First-principles data

1. thermal ALD of Rh on Rh(111) using sequential pulses of CpRh(C2H4)2, NH₃ and H₂, doses: 10 Pa for 2 s then 100 Pa for 10 s then 100 Pa for 10 s, with 5 s purges: a mean-field microkinetic model on r2SCAN+rVV10//rev-vdW-DF2 (worse than guessing on published processes) (remark: this model missed its lab check; the model has no sink for the precursor's carbon, so any that stays limits growth; the slab's lower magnetic state isn't used; near this end, the cycles swing, perhaps falsely, and their mean is taken) low-temperature edge of the ALD window for temperatures scanned from 50 to 400 °C 200 °C